{"formula": "Sn6SiO8", "sg": "P6_3mc, no. 186", "xc": "r²SCAN", "theoretical minimum direct band gap [eV]": 2.184}